At the r²SCAN+U+rVV10 and HSE06 level, FeWO4Cl in P4/nmm, no. 129 (remark: has imaginary modes) shows a static ε_r of 10.2.
According to r2SCAN, BaHg2O2Cl2 in P4/mbm, no. 127 has a phonon cutoff frequency of 565 1/cm, a highest Γ-point LO phonon wavenumber of 560 1/cm, an average phonon frequency of 187 1/cm, a T_D derived from the average phonon frequency of 358 K, a maximum phonon gap width Δω_max of 146 1/cm and a zero-point vibrational energy (ZPVE) of 34.7 meV per atom.
According to HSE06 with spin–orbit coupling, holes in LiGaCl4 in P21/c (remark: The holes are so heavy that they may hop rather than move in bands, which the calculation assumes) has a thermopower S with 1e+18 carriers/cm³ at 900 K of 837 uV/K, a thermopower S with 1e+19 carriers/cm³ at 900 K of 638 uV/K, a thermopower S with 1e+20 carriers/cm³ at 900 K of 440 uV/K and a thermopower S with 1e+21 carriers/cm³ at 900 K of 243 uV/K.
At the r2SCAN level, half-Heusler LiAlSi (evaluated at temperature T = 600 K) shows a 50% quantile of the κ_L-weighted phonon frequency distribution for a 100 nm grain size of 160 1/cm and a 90% quantile of the κ_L-weighted phonon frequency distribution for a 100 nm grain size of 271 1/cm.
At the r2SCAN level, LaY5N6 in C2/m shows a maximum polar-mode LO frequency ω_LO of 540 1/cm.
According to r2SCAN, La3WO6(BO3) in P63 has a static ε_r of 18.5.
At the r²SCAN with spin–orbit coupling level, valence-band holes in CuAuS4 in P2/c, no. 13 (remark: The undoped crystal's own electrons and holes change the coefficient by 10 μV/K or more up to 10¹⁸ per cm³ at 300 K, up to 10¹⁹ at 600 K and up to 10²⁰ at 900 K, and the second set's often at heavier doping and lower temperature too. Those values, of which some even have their sign reversed, hang on the gap, and on giving electrons and holes the same relaxation time. r2SCAN usually makes a gap too narrow. HSE06 gives these bands a gap of 0.71 eV) shows a thermopower S with 1e+18 carriers/cm³ at room temperature of 320 uV/K, a thermopower S with 1e+19 carriers/cm³ at room temperature of 283 uV/K, a thermopower S with 1e+20 carriers/cm³ at room temperature of 127 uV/K and a thermopower S with 1e+21 carriers/cm³ at room temperature of 46 uV/K.
According to r²SCAN with spin–orbit coupling, valence-band holes in Rb3Ta(O2)4 in I-42m, no. 121 (remark: The holes are so heavy that they may hop rather than move in bands, which the calculation assumes) has a highest power factor normalised by the relaxation time at room temperature of 8.9 ×10¹⁰ W/(m K² s), a highest power factor normalised by the relaxation time at 600 K of 8.5 ×10¹⁰ W/(m K² s) and a highest power factor normalised by the relaxation time at 900 K of 7.2 ×10¹⁰ W/(m K² s).